Calculated properties

[DFT (PBEsol)] SrAgSF (P4/nmm), -1.2% uniaxial strain along [001]: mean transverse strain = 0.380 %